Calculated properties

Crystal & Space group & Method & Remark & net magnetic moment μ [μB per atom] \\
\hline
orthorhombic LiCu$_{5}$Al$_{6}$Te$_{12}$ & P222$_{1}$ & r2SCAN & - & 0.0 \\
cubic CsTlCrGeBr$_{6}$ & F-43m & r²SCAN+rVV10 & the magnetic order is undecided & 0.4 \\
monoclinic YFeAsO$_{6}$ & P2$_{1}$/c & r²SCAN+U+rVV10 & the magnetic order is undecided & 0.1 \\
MnSi2Bi & P-1 & r²SCAN+rVV10 & - & 0.0 \\